Mn4GeAs [P4mm] was studied in r²SCAN, where its largest atom-resolved magnetic moment equals 3.90 μ_B, its volume magnetization μ0M equals 0.00 T, its magnitude of the spin polarisation of the Fermi-level density of states equals 0.00 % and its energy by which FM order is favored over the best competing order equals -75 meV per magnetic atom.

Within r²SCAN, cubic antiperovskite Ni3CuN is found to have a largest atom-resolved magnetic moment of 0.32 μ_B, a volume magnetization μ0M of 0.25 T, a magnitude of the spin polarisation of the Fermi-level density of states of 46 % and an energy by which FM order is favored over the best competing order of 10 meV per magnetic atom.

LiTiSi [P63/mmc, no. 194] was studied in r²SCAN, where its largest atom-resolved magnetic moment equals 0.55 μ_B, its volume magnetization μ0M equals 0.00 T, its magnitude of the spin polarisation of the Fermi-level density of states equals 0.00 % and its energy by which FM order is favored over the best competing order equals -21 meV per magnetic atom.

Within r²SCAN, CoOsP [Pnma, no. 62] (remark: the magnetic order is undecided) is found to have a largest atom-resolved magnetic moment of 1.76 μ_B, a volume magnetization μ0M of 0.00 T, a magnitude of the spin polarisation of the Fermi-level density of states of 0.00 % and an energy by which FM order is favored over the best competing order of -1.5 meV per magnetic atom.

NaLa23V7O44(PO4) [P1, no. 1] was studied in HSE06 (remark: the magnetic order is undecided), where its largest atom-resolved magnetic moment equals 1.44 μ_B, its volume magnetization μ0M equals 0.13 T and its energy by which FM order is favored over the best competing order equals 0.0 meV per magnetic atom.

Within r²SCAN, Hf2Ru5Ga2 [Cmcm] (remark: the magnetic order is undecided) is found to have a largest atom-resolved magnetic moment of 0.36 μ_B, a volume magnetization μ0M of 0.05 T, a magnitude of the spin polarisation of the Fermi-level density of states of 46 % and an energy by which FM order is favored over the best competing order of 0.0 meV per magnetic atom.

CuV13Mo14O77 [P1, no. 1] was studied in r2SCAN+rVV10 (remark: the magnetic order is undecided), where its largest atom-resolved magnetic moment equals 1.04 μ_B and its volume magnetization μ0M equals 0.03 T.

Ni8In4MoTe8 [P63/mmc] was studied in r2SCAN+rVV10, where its largest atom-resolved magnetic moment equals 0.94 μ_B, its volume magnetization μ0M equals 0.00 T, its magnitude of the spin polarisation of the Fermi-level density of states equals 0.00 % and its energy by which FM order is favored over the best competing order equals -9 meV per magnetic atom.